Relaxed structures from a DFT study of Mg on In's site at the In core of the 30° Shockley partial in InP (F-43m)

They can include metastable forms and reference structures, such as a clean host or a free molecule. Learned potentials proposed many of the starting structures, and made any amorphous part.

The defect in the dipole's cell (In287MgP288, charge -1), relaxed in r2SCAN:
576
Lattice="22.3452 -20.4671 0.9988 21.172 20.4671 -0.9253 0 0 16.707" pbc="T T T"
P 13.005 9.787 -0.399
P 27.514 9.778 -0.251
In 15.431 10.633 -0.276
In 29.91 10.639 -0.342
P 15.462 13.199 -0.26
P 17.897 6.385 -0.222
P 25.145 6.371 -0.184
In 20.314 7.225 -0.184
In 27.546 7.225 -0.239
P 20.285 9.781 -0.206
In 22.697 10.627 -0.199
P 22.699 13.183 -0.165
In 17.887 14.042 -0.18
In 25.104 14.035 -0.199
P 22.812 2.964 -0.094
In 17.971 3.833 -0.145
In 25.214 3.816 -0.112
P 17.96 16.602 -0.096
P 25.13 16.589 -0.118
In 20.385 17.47 -0.067
In 15.861 0.44 0.043
In 22.947 0.412 0.038
P 13.523 -0.482 0.145
In 20.703 -2.985 0.176
In 13.55 -3.035 0.295
In 27.98 -2.996 0.257
P 30.523 -7.238 0.402
P 32.965 -3.754 0.393
In 11.178 -6.565 0.483
In 32.942 -6.335 0.498
P 11.226 -4.051 0.495
P 8.74 -7.288 0.619
In 6.348 -3.007 0.737
In 35.405 -2.924 0.833
P 6.391 -0.445 0.87
In 4.058 0.468 0.985
P 42.936 -0.437 1.078
In 40.538 0.428 1.128
P 35.586 -0.375 1.198
P 4.405 3.001 1.239
In 6.861 3.829 1.304
P 6.921 6.387 1.42
In 35.92 3.885 1.497
P 35.968 6.435 1.548
P 9.973 -0.639 1.641
In 9.361 7.201 1.621
P 11.893 2.92 1.721
P 33.511 3.134 1.688
In 31.137 7.301 1.719
P 31.13 9.841 1.737
In 11.794 10.666 1.672
P 14.245 6.38 1.769
P 28.76 6.389 1.844
P 16.653 9.786 1.821
In 26.311 10.628 1.845
In 14.303 3.821 1.851
In 28.822 3.831 1.916
P 21.527 6.375 1.912
In 16.668 7.226 1.855
In 23.937 7.222 1.905
P 23.905 9.778 1.887
In 19.073 10.631 1.88
P 19.091 13.19 1.91
P 26.305 13.182 1.876
In 21.506 14.044 1.931
P 31.245 -0.456 2.036
P 19.189 2.974 1.965
P 26.427 2.969 1.982
In 21.599 3.82 1.985
P 21.566 16.602 2.016
In 23.977 17.468 1.995
P 24.164 -0.446 2.137
In 12.245 0.41 2.148
In 19.355 0.425 2.146
In 26.554 0.416 2.122
In 21.932 -16.62 2.236
P 16.955 -0.428 2.192
P 19.521 -17.483 2.276
P 22.003 -14.063 2.328
In 24.421 -13.213 2.338
In 21.992 -6.395 2.343
P 21.924 -3.84 2.271
In 17.105 -2.98 2.303
In 24.336 -2.998 2.284
In 33.491 0.665 2.32
In 17.199 -13.19 2.388
P 24.442 -10.654 2.372
P 17.201 -10.638 2.422
In 19.61 -9.793 2.373
In 26.864 -9.813 2.419
P 26.852 -7.253 2.391
P 19.581 -7.239 2.358
In 14.754 -6.402 2.447
P 14.711 -3.848 2.409
P 29.225 -3.845 2.373
In 31.642 -2.96 2.416
In 29.273 -6.405 2.469
In 9.963 -3.102 2.48
P 31.726 -10.689 2.567
In 12.375 -9.811 2.566
P 12.358 -7.264 2.609
P 34.161 -7.222 2.61
In 7.534 -6.438 2.716
In 36.594 -6.4 2.818
P 7.559 -3.888 2.776
In 7.822 0.427 2.805
P 36.655 -3.835 2.897
In 39.103 -3.01 2.999
P 2.968 -0.439 3.09
In 0.58 0.436 3.136
P 39.356 -0.458 3.205
In 36.969 0.383 3.274
P 8.133 2.927 3.376
P 37.096 2.962 3.548
P 10.584 6.306 3.731
In 34.776 7.274 3.653
In 10.592 3.72 3.751
In 32.38 3.991 3.814
P 32.348 6.517 3.802
In 13 7.208 3.839
P 13.006 9.784 3.778
In 29.923 10.663 3.837
In 27.554 7.239 3.933
P 27.524 9.793 3.926
In 15.43 10.631 3.9
P 15.457 13.197 3.915
P 15.529 2.969 3.977
P 30.041 2.97 3.991
In 17.953 3.816 4.036
P 17.888 6.374 3.956
P 25.153 6.379 3.993
In 20.306 7.222 3.993
P 20.286 9.781 3.971
In 22.699 10.633 3.977
P 22.713 13.193 4.01
In 17.882 14.037 4.001
In 25.122 14.052 3.978
P 22.821 2.969 4.083
In 25.221 3.823 4.062
P 17.947 16.597 4.091
P 25.188 16.613 4.057
In 20.368 17.461 4.114
P 27.742 -0.453 4.236
P 20.588 -0.438 4.226
In 15.662 0.424 4.241
In 22.98 0.419 4.221
In 30.128 0.393 4.172
P 23.127 -17.475 4.321
In 25.551 -16.614 4.332
In 18.317 -16.623 4.374
P 25.628 -14.056 4.43
In 20.799 -13.207 4.422
P 23.207 -7.244 4.439
P 18.32 -3.84 4.385
P 25.562 -3.848 4.389
In 20.721 -2.989 4.356
In 27.979 -2.999 4.435
P 13.223 -0.437 4.371
P 18.389 -14.063 4.462
In 28.055 -13.212 4.5
P 20.812 -10.648 4.459
P 28.09 -10.649 4.519
In 16.004 -9.796 4.522
In 23.228 -9.801 4.456
P 15.977 -7.247 4.518
In 18.379 -6.393 4.45
In 25.626 -6.405 4.468
In 13.478 -2.985 4.475
P 13.604 -10.653 4.618
In 30.519 -9.802 4.634
P 30.531 -7.225 4.575
P 32.987 -3.731 4.557
In 11.113 -6.354 4.67
In 32.95 -6.32 4.667
P 11.059 -3.766 4.69
P 8.732 -7.254 4.798
In 6.433 -3 4.906
In 35.457 -2.979 4.998
P 6.731 -0.442 4.997
In 4.287 0.427 5.13
In 33.602 0.658 5.13
P 42.888 -0.445 5.27
In 40.506 0.432 5.328
P 35.851 -0.47 5.423
P 4.441 2.982 5.405
In 6.882 3.814 5.46
P 6.932 6.377 5.583
In 35.961 3.909 5.652
P 35.984 6.452 5.729
In 9.365 7.202 5.788
In 11.794 10.667 5.844
P 11.842 2.883 5.927
P 33.578 3.106 5.874
In 31.139 7.302 5.905
P 31.13 9.841 5.917
In 14.273 3.791 6.041
P 14.231 6.357 5.95
P 28.761 6.391 6.017
In 16.656 7.215 6.031
P 16.648 9.778 5.997
In 26.307 10.624 6.021
P 19.192 2.975 6.138
In 28.821 3.834 6.055
P 21.526 6.376 6.087
In 23.935 7.223 6.078
P 23.901 9.778 6.063
In 19.069 10.626 6.056
P 19.092 13.187 6.087
P 26.298 13.176 6.059
In 21.507 14.043 6.104
P 26.43 2.97 6.158
In 21.601 3.822 6.158
P 21.571 16.603 6.186
In 23.982 17.477 6.154
P 16.97 -0.437 6.29
P 24.173 -0.442 6.332
P 31.5 -0.371 6.255
In 19.363 0.426 6.284
In 26.566 0.418 6.316
In 21.927 -16.613 6.414
P 19.515 -17.478 6.45
P 22.001 -14.056 6.504
In 24.418 -13.199 6.515
P 24.446 -10.641 6.547
P 19.585 -7.234 6.543
In 21.997 -6.392 6.525
P 14.71 -3.857 6.535
P 21.931 -3.837 6.458
P 29.262 -3.817 6.542
In 17.102 -2.987 6.459
In 24.343 -2.995 6.466
In 17.216 -13.182 6.563
P 17.207 -10.631 6.606
In 19.616 -9.788 6.554
In 26.87 -9.799 6.598
P 26.867 -7.236 6.567
In 14.759 -6.409 6.603
In 29.291 -6.384 6.643
In 31.68 -2.911 6.582
In 12.1 0.398 6.566
P 31.727 -10.687 6.74
In 12.376 -9.818 6.697
P 12.36 -7.273 6.696
P 34.16 -7.222 6.782
In 7.526 -6.45 6.908
In 9.926 -3.097 6.917
In 36.598 -6.421 7.005
P 7.527 -3.905 6.998
P 36.662 -3.859 7.092
In 39.101 -3.007 7.189
P 2.997 -0.427 7.185
In 7.679 0.447 7.229
In 0.603 0.437 7.267
P 39.357 -0.453 7.429
In 36.996 0.464 7.493
P 8.088 2.965 7.577
P 9.929 -0.629 7.746
P 37.12 3.011 7.727
In 34.772 7.299 7.825
In 10.562 3.741 7.943
In 32.367 3.933 7.948
P 10.574 6.321 7.909
P 32.363 6.473 7.972
In 12.995 7.212 8.015
P 13.005 9.787 7.953
In 29.908 10.641 8.018
P 17.894 6.387 8.132
In 27.545 7.226 8.108
P 20.283 9.782 8.149
P 27.513 9.778 8.102
In 15.433 10.626 8.08
P 15.464 13.191 8.101
P 15.558 2.973 8.15
P 30.017 3.006 8.166
In 17.968 3.835 8.208
In 25.214 3.821 8.235
P 25.143 6.375 8.169
In 20.311 7.227 8.169
In 22.695 10.629 8.154
P 22.697 13.185 8.189
In 17.889 14.039 8.178
In 25.103 14.036 8.155
P 25.129 16.59 8.236
In 30.205 0.461 8.296
P 22.813 2.967 8.258
P 17.963 16.6 8.27
In 20.389 17.467 8.292
P 20.545 -0.431 8.406
P 27.825 -0.438 8.4
In 15.858 0.44 8.396
In 22.95 0.415 8.399
P 23.134 -17.474 8.489
In 25.56 -16.615 8.492
In 20.705 -2.983 8.531
P 13.52 -0.482 8.498
In 18.354 -16.608 8.56
P 18.4 -14.051 8.642
P 25.631 -14.057 8.596
In 20.809 -13.199 8.603
P 20.822 -10.642 8.637
In 23.237 -9.794 8.636
P 23.22 -7.236 8.616
In 18.366 -6.386 8.628
In 25.639 -6.394 8.644
P 18.298 -3.831 8.562
P 25.586 -3.835 8.566
In 13.548 -3.035 8.648
In 28.009 -2.992 8.607
In 28.061 -13.224 8.667
P 28.09 -10.656 8.693
In 15.99 -9.787 8.698
P 15.958 -7.234 8.698
P 32.968 -3.749 8.735
P 13.577 -10.618 8.795
In 30.517 -9.807 8.81
P 30.526 -7.229 8.753
In 11.177 -6.565 8.837
In 32.947 -6.34 8.846
P 11.225 -4.051 8.848
P 8.738 -7.286 8.975
In 6.346 -3.006 9.092
In 35.42 -3.01 9.166
P 6.39 -0.444 9.225
In 4.057 0.469 9.342
P 42.956 -0.44 9.447
P 35.732 -0.451 9.538
In 40.569 0.433 9.511
P 4.403 3.003 9.592
In 6.859 3.83 9.658
In 35.992 3.922 9.838
P 6.921 6.387 9.773
P 35.977 6.46 9.899
P 9.972 -0.639 9.993
In 33.565 0.676 9.967
In 9.361 7.201 9.974
In 11.794 10.663 10.024
P 11.892 2.92 10.074
P 33.568 3.161 10.066
P 14.244 6.38 10.122
In 31.146 7.286 10.072
P 31.133 9.829 10.09
In 14.302 3.822 10.205
P 28.76 6.396 10.194
In 16.667 7.226 10.211
P 16.652 9.786 10.18
P 23.903 9.78 10.24
In 19.072 10.63 10.236
In 26.309 10.629 10.197
P 26.304 13.183 10.229
P 19.186 2.975 10.317
P 26.424 2.969 10.329
In 21.595 3.823 10.335
In 28.807 3.844 10.254
P 21.524 6.377 10.265
In 23.932 7.225 10.256
P 19.091 13.189 10.269
In 21.506 14.042 10.287
P 21.566 16.601 10.376
In 23.978 17.468 10.351
P 16.95 -0.428 10.544
P 24.194 -0.44 10.485
P 31.393 -0.427 10.472
In 12.244 0.41 10.501
In 19.348 0.426 10.497
In 26.593 0.418 10.47
P 19.533 -17.476 10.638
In 21.944 -16.614 10.594
P 21.934 -3.834 10.623
In 24.347 -2.992 10.636
P 22.009 -14.057 10.683
In 17.216 -13.179 10.741
In 24.427 -13.207 10.691
P 24.449 -10.646 10.725
In 19.616 -9.787 10.726
P 19.587 -7.233 10.711
P 26.865 -7.239 10.745
In 21.999 -6.389 10.696
P 29.257 -3.822 10.729
In 17.103 -2.98 10.655
P 17.206 -10.63 10.775
In 26.871 -9.803 10.773
In 14.754 -6.403 10.8
In 29.288 -6.391 10.824
P 14.71 -3.849 10.762
In 9.962 -3.101 10.833
In 31.694 -2.985 10.798
P 31.725 -10.688 10.919
In 12.375 -9.814 10.917
P 12.357 -7.268 10.961
P 34.159 -7.224 10.964
In 7.532 -6.435 11.07
P 7.559 -3.886 11.13
In 36.594 -6.411 11.179
In 7.822 0.428 11.158
P 36.648 -3.845 11.263
In 39.093 -3.006 11.355
P 2.972 -0.44 11.451
In 0.586 0.436 11.506
P 39.32 -0.446 11.561
In 36.955 0.462 11.678
P 8.133 2.927 11.729
P 37.106 3.016 11.92
In 34.776 7.271 12.014
In 10.593 3.72 12.104
P 10.584 6.306 12.084
P 32.357 6.475 12.146
P 13.005 9.784 12.132
In 32.346 3.942 12.209
In 13 7.208 12.193
In 29.923 10.661 12.186
P 15.528 2.969 12.331
P 30.001 2.991 12.347
P 17.888 6.374 12.311
P 25.149 6.381 12.343
In 20.305 7.221 12.348
In 27.549 7.242 12.285
P 20.286 9.78 12.325
P 27.523 9.795 12.277
In 15.428 10.634 12.258
In 22.699 10.632 12.332
P 15.453 13.202 12.28
In 25.123 14.051 12.332
P 22.816 2.969 12.43
In 17.953 3.816 12.39
In 25.213 3.826 12.409
P 22.714 13.192 12.365
In 17.878 14.042 12.356
P 17.938 16.603 12.447
P 25.19 16.611 12.411
In 20.363 17.462 12.469
P 20.585 -0.438 12.571
P 27.791 -0.445 12.578
In 15.66 0.424 12.595
In 22.977 0.418 12.557
In 30.173 0.447 12.583
P 23.129 -17.474 12.681
In 18.343 -16.607 12.739
In 25.552 -16.613 12.689
P 18.32 -3.841 12.736
P 25.573 -3.841 12.741
In 20.721 -2.99 12.706
P 13.222 -0.438 12.724
P 25.627 -14.056 12.785
P 18.395 -14.05 12.82
In 20.806 -13.199 12.777
P 20.816 -10.642 12.813
In 23.232 -9.796 12.81
P 23.212 -7.238 12.791
In 18.379 -6.394 12.803
In 25.631 -6.4 12.822
In 13.478 -2.985 12.829
In 27.994 -2.996 12.794
In 28.054 -13.214 12.853
P 28.088 -10.65 12.873
In 16.002 -9.798 12.876
P 15.976 -7.248 12.87
P 30.527 -7.231 12.932
P 32.983 -3.754 12.942
P 13.6 -10.656 12.97
In 30.517 -9.806 12.988
In 11.114 -6.356 13.023
In 32.948 -6.339 13.03
P 11.059 -3.768 13.042
P 8.733 -7.256 13.149
In 6.434 -3 13.261
In 35.444 -2.956 13.353
P 6.736 -0.442 13.352
In 4.293 0.427 13.486
P 42.865 -0.443 13.626
P 35.673 -0.42 13.68
In 40.477 0.43 13.691
P 4.442 2.981 13.76
In 6.884 3.814 13.814
P 6.932 6.377 13.937
In 35.935 3.926 14.035
P 35.979 6.465 14.093
In 9.365 7.201 14.142
P 33.559 3.108 14.243
In 31.143 7.292 14.249
In 11.794 10.665 14.201
Mg 33.558 0.659 14.313
P 11.844 2.883 14.281
P 14.231 6.358 14.304
P 31.13 9.834 14.261
In 14.274 3.791 14.395
In 28.792 3.848 14.435
P 21.527 6.374 14.44
P 28.756 6.4 14.367
In 16.656 7.215 14.386
In 23.936 7.221 14.433
P 16.649 9.778 14.352
P 23.903 9.775 14.417
In 19.07 10.626 14.41
In 26.308 10.622 14.375
P 19.093 13.187 14.438
P 26.299 13.175 14.412
P 19.193 2.973 14.49
P 26.41 2.967 14.503
In 21.602 3.82 14.511
In 21.508 14.043 14.457
P 21.571 16.602 14.537
In 23.983 17.477 14.507
P 16.97 -0.437 14.641
In 19.364 0.424 14.633
In 26.546 0.413 14.641
P 24.157 -0.447 14.666
P 31.396 -0.427 14.664
P 19.512 -17.482 14.816
In 21.924 -16.615 14.774
P 21.926 -3.839 14.808
In 17.102 -2.988 14.811
In 24.338 -2.998 14.815
P 21.998 -14.058 14.86
In 17.213 -13.178 14.923
In 24.414 -13.203 14.87
P 24.441 -10.646 14.901
In 19.614 -9.788 14.908
P 19.583 -7.235 14.896
P 26.855 -7.248 14.922
In 21.995 -6.394 14.877
P 14.71 -3.858 14.888
P 29.235 -3.843 14.907
In 12.101 0.398 14.92
P 17.205 -10.628 14.961
In 26.865 -9.808 14.953
P 12.36 -7.275 15.049
In 14.758 -6.41 14.957
In 29.278 -6.404 15.003
In 31.65 -2.953 14.967
P 31.727 -10.689 15.094
In 12.375 -9.821 15.052
P 34.158 -7.226 15.144
In 7.528 -6.451 15.26
In 9.928 -3.097 15.27
In 36.587 -6.394 15.362
P 7.529 -3.906 15.351
P 36.633 -3.829 15.459
In 39.078 -3.001 15.541
P 2.994 -0.427 15.536
In 0.598 0.435 15.615
In 7.683 0.447 15.583
P 39.269 -0.442 15.768
In 36.875 0.441 15.824
P 8.09 2.965 15.931
P 9.932 -0.63 16.1
P 37.091 2.996 16.09
In 34.758 7.296 16.194
In 10.563 3.741 16.297
In 32.345 3.944 16.314
P 10.575 6.321 16.263
P 32.345 6.485 16.328
In 12.996 7.212 16.37
P 15.56 2.972 16.504
P 29.993 2.997 16.514
P 27.729 -0.451 16.744
In 30.098 0.442 16.651
P 23.134 -17.477 16.845
In 25.559 -16.617 16.847
P 20.542 -0.434 16.756
In 18.32 -16.617 16.916
P 25.629 -14.06 16.95
P 18.296 -3.832 16.915
P 25.564 -3.848 16.919
P 18.39 -14.059 16.998
In 20.799 -13.206 16.957
In 28.06 -13.228 17.021
P 28.088 -10.662 17.047
P 20.815 -10.649 16.991
In 23.229 -9.802 16.99
P 23.209 -7.246 16.969
In 18.364 -6.388 16.982
In 25.627 -6.405 16.999
In 15.986 -9.789 17.055
P 15.956 -7.235 17.052
P 13.574 -10.619 17.152
In 30.516 -9.812 17.165
